Calculated properties

## low-cristobalite SiO2(101) (single-silanol coverage: 4.9 nm⁻²), loss peak (mostly the bend of OH bonded to Hf and Si) in the infrared difference spectrum (after less before, reacting groups only, field normal to the surface, 20 cm-1 line width) of the step O-HfBr3* + H2S → O-HfBr2(SH)* + HBr (earlier: HfBr4 binds at O-H and loses Br as HBr), 1.6 nm² cell
r2SCAN+rVV10 results
remark: not checked against measurements; the product may have lower forms
IR intensity loss per cell (equivalent single line of the same peak height): 99 km/mol